Simulation summary

Q: What does PBEsol give for SrGeTeO6 (P312) (remark: without LO-TO splitting)?
A: The highest zone-center phonon is 686 cm-1.

Task: estimate the PBEsol result for Be2HgZnS4 (Cm) (remark: without LO-TO splitting).
Answer: highest zone-center phonon 579 cm-1

Task: estimate the PBEsol result for Cs2Na2Mg4As3P (I4mm) (remark: without LO-TO splitting).
Answer: highest zone-center phonon 348 cm-1

Q: What does PET-OMAD-S (machine-learned potential) give for Ga3P2As (Pmn2_1) (remark: without LO-TO splitting)?
A: The highest zone-center phonon is 371 cm-1.